{"formula": "Fr2PIBr4", "sg": "I4mm", "xc": "GGA-PBEsol", "mean electronic relative permittivity": 3.831, "long-wavelength refractive index (mean over directions)": 1.957, "birefringence (extraordinary less ordinary index)": -0.151}
{"formula": "scheelite-type ScVO4", "sg": "I41/a", "case": "-2% biaxial strain in the (110) plane", "xc": "r2SCAN+D3(BJ)-ATM", "mean electronic relative permittivity": 5.633, "long-wavelength refractive index (mean over directions)": 2.373}
{"formula": "tetragonal Zn2SnSe4", "sg": "I-4", "case": "pressure: 6 GPa", "xc": "GGA-PBEsol", "remark": "doubtful", "mean electronic relative permittivity": 9.841, "long-wavelength refractive index (mean over directions)": 3.137}
{"formula": "cubic Li4Cl3Br", "sg": "Pm-3m", "xc": "r2SCAN+D3(BJ)", "mean electronic relative permittivity": 2.960, "long-wavelength refractive index (mean over directions)": 1.720, "birefringence (extraordinary less ordinary index)": 0.000}
{"formula": "tetragonal In2Al3As5", "sg": "I-4m2", "case": "fixed Ga2Al3As5 cell", "xc": "GGA-PBEsol", "remark": "doubtful", "mean electronic relative permittivity": 10.49, "long-wavelength refractive index (mean over directions)": 3.239}
{"formula": "tetragonal NaMgBN2", "sg": "I-4m2", "xc": "EV93", "mean electronic relative permittivity": 2.913, "long-wavelength refractive index (mean over directions)": 1.707, "birefringence (extraordinary less ordinary index)": 0.240}
{"formula": "trigonal LiScTe2", "sg": "P-3m1", "xc": "r2SCAN meta-GGA", "mean electronic relative permittivity": 9.510, "long-wavelength refractive index (mean over directions)": 3.084}
{"formula": "BaSrAg2S2Se", "sg": "Cm", "xc": "r2SCAN meta-GGA", "mean electronic relative permittivity": 6.109, "long-wavelength refractive index (mean over directions)": 2.472}
{"formula": "PbB2SnO6", "sg": "R-3", "xc": "DFT-LDA", "mean electronic relative permittivity": 3.993, "long-wavelength refractive index (mean over directions)": 1.998, "birefringence (extraordinary less ordinary index)": -0.104}
{"formula": "orthorhombic BaMgN12", "sg": "F222", "xc": "r2SCAN meta-GGA", "mean electronic relative permittivity": 2.983, "long-wavelength refractive index (mean over directions)": 1.727}
{"formula": "Zn2PtO4", "sg": "Cmmm", "xc": "GGA-PBEsol", "remark": "doubtful", "mean electronic relative permittivity": 5.450, "long-wavelength refractive index (mean over directions)": 2.334}
{"formula": "SrCa2Se3", "sg": "Immm", "xc": "r2SCAN meta-GGA", "mean electronic relative permittivity": 4.949, "long-wavelength refractive index (mean over directions)": 2.225}
{"formula": "cubic cesium hafnium bromide", "xc": "DFT-LDA", "mean electronic relative permittivity": 3.417, "long-wavelength refractive index (mean over directions)": 1.849, "birefringence (extraordinary less ordinary index)": 0.000}
{"formula": "InAl4SbAs4", "sg": "Imm2", "case": "+1% biaxial strain in the (001) plane", "xc": "r2SCAN+D3(BJ)-ATM", "mean electronic relative permittivity": 9.414, "long-wavelength refractive index (mean over directions)": 3.068}
{"formula": "orthorhombic Y2ScInN4", "sg": "Pmmm", "xc": "AK13", "mean electronic relative permittivity": 8.716, "long-wavelength refractive index (mean over directions)": 2.952}
{"formula": "Cs5CuSb2", "sg": "R-3m", "xc": "r2SCAN meta-GGA", "mean electronic relative permittivity": 6.254, "long-wavelength refractive index (mean over directions)": 2.501}